We ran DFT-r2SCAN on ThAsTe (P4/nmm, no. 129) and found that its net magnetic moment μ is 0.00 μB/atom.
When Ti2Ir6B (Fm-3m) is calculated with DFT-r2SCAN, the net magnetic moment μ is 0.00 μB/atom.
We ran r2SCANh on Cu2HfGa (Fm-3m) and found that its net magnetic moment μ is 0.00 μB/atom.
We ran r2SCAN+rVV10 on Tl₂TiO₃ (Pnma, no. 62) and found that its net magnetic moment μ is 0.00 μB/atom.
We ran DFT-r2SCAN on Ca₃Pt₂Ga (Fd3̄m, no. 227) and found that its net magnetic moment μ is 0.09 μB/atom.
When CsCu4S3 (P4/mmm) is calculated with DFT-r2SCAN, the net magnetic moment μ is 0.00 μB/atom.
We ran DFT-r2SCAN on CaPt₃Ge (P4mm, no. 99) and found that its net magnetic moment μ is 0.00 μB/atom.
We ran r2SCAN+rVV10 on Ba2In2Sb3 (C2/m) and found that its net magnetic moment μ is 0.00 μB/atom.